1. yttrium disulfide (P2₁/c, No. 14), (001)-oriented surface, film thickness 15.4 Å: TM ionization potential 5.20 eV
2. Y₂IrRh (Fm3̄m, No. 225): LDA density of states within about 0.4 eV of the Fermi level 0.416 states/eV per atom
3. PNF2 (Cmc21), Ge substituting for N, 1 in 8: HSE06+D3(BJ) (remark: doubtful) theoretical widest gap near the Fermi level 1.997 eV
4. VNiSi (Pnma, No. 62), (010)-oriented surface, film thickness 3.5 Å: HSE06 density of states within about 0.2 eV of the Fermi level 0.281 states/eV per atom, spin polarisation near the Fermi level 23.52 %, largest spin moment on one atom 1.845 μB
5. trivanadium tetrasulfide (P6₃/m, No. 176), molybdenum substituting for vanadium (Mo(V)), site fraction 1/12: r²SCAN lattice constant a 9.123 Å, lattice constant c 3.221 Å, mean distance from the doped site to its 8 nearest neighbours 2.504 Å, change in volume per atom 1.028 %
6. NbCo₂Te₃ (P2₁/m, No. 11), neutral tellurium vacancy defect (Vac(Te)) (next to 3 Co and 2 Nb), supercell of 24 atoms: HSE06 density of states within about 0.4 eV of the Fermi level 0.133 states/eV per atom, spin polarisation near the Fermi level -3.18 %, net spin moment of the cell 11.99 μB, largest spin moment on one atom 2.057 μB
7. NbRh, (001) film, about 11 Å thick, with V for the outermost Nb: HISS density of states within about 0.2 eV of the Fermi level 0.445 states/eV per atom, spin polarisation near the Fermi level 12.76 %, largest spin moment on one atom 2.431 μB
8. MgCd2ZnTe4 (Cm): GGA-PBEsol density 5.288 g/cm³, mean distance to the nearest neighbour 2.715 Å, lattice constant a 16.71 Å, lattice constant b 4.494 Å, lattice constant c 7.792 Å, β of the conventional cell 117.7 °